When tetragonal silicon(IV) oxide [I41/amd, No. 141] is calculated with GGA-PBEsol, the structural energy difference relative to the C2221 form is 133.4 meV/atom.